Calculated properties

Within MACE-MPA-0 (machine-learned potential), CoNiSi2Ge2 in R3m (2 + 2 superlattice) is found to have a V/N of 14.4 Å^3/atom. Within DFT-PBEsol, Hf2ZrCB2 in P3m1 is found to have a V/N of 13.4 Å^3/atom.